First-principles data

We ran r²SCAN on tantalum at the tungsten position (5-fold site) in triclinic W₂La₂O₉ [P1̄, #2] (1 of 4 replaced) and found that its total spin moment per cell is 1 Bohr magnetons and its maximum local spin moment is 0.475 Bohr magnetons.
When nitrogen at the oxygen position (next to 1 W) in hexagonal tungsten trioxide [P6₃/mcm, #193] (1 of 18 replaced) is calculated with r²SCAN+rVV10, the total spin moment per cell is 1 Bohr magnetons and the maximum local spin moment is 0.600 Bohr magnetons.